| Formula | System | Method | Remark | Result |
|---|---|---|---|---|
| first transition state in the aqueous cleavage of the Si-O bond of Si(OSiH3)2F-OSiH3 (a cluster model of SiO2) by OH⁻ with N(CH3)4⁺ | 3 further explicit waters, etchant at 1 mol/L, its parts already together, associative path; at this point: Si-O forms | ωB97M-V/SMD//B3LYP-D4 | - | Wiberg bond order between the central Si and the leaving O 0.76; IAO atomic charge at the Si centre 2.00 e; partial charge on the leaving oxygen from intrinsic atomic orbital analysis -1.01 e |
| lone Cr atom on a free-standing 1H-MoS2 sheet, one layer thick, with Re substituting for one Mo | - | r2SCAN+rVV10 | this method missed its lab check; the top is a crossing of two electronic states | saddle-point energy for permeation relative to the free atom 0.44 eV; ΔETS for passing through the sheet (ref. bulk Cr) 4.18 eV; ETS for penetration vs. adatom on the pristine sheet 1.81 eV |
| amorphous indium-zinc oxide (2:1 In:Zn) | O atom (bonded to 2 In and 1 Zn; 3.81 Å from the defect) at an O vacancy holding two H (charge 0; as two H on metals; the missing O was bonded to 2 In and 2 Zn; nearest metals In at 2.1 Å, Zn at 2.2 Å, Zn at 2.3 Å, In at 2.3 Å and Zn at 3.3 Å) | r2SCAN | such values missed their lab check; a learned potential made the glass | ¹⁷O quadrupolar coupling constant C_Q 4.34 MHz; asymmetry parameter η of the electric field gradient tensor 0.34 |
| aqueous [Ru(C2H8N2)(H2O)4]²⁺ | octahedral, singlet, ligand bound by 2 amine N; ligand, in any protonation state: ethylenediamine | ωB97M-V/SMD//B3LYP-D4 with no outer waters | - | Ru–N(amine) Wiberg bond index 0.44; lowest Ru–OH2 Wiberg bond index 0.24; largest Ru–water Wiberg bond order 0.28 |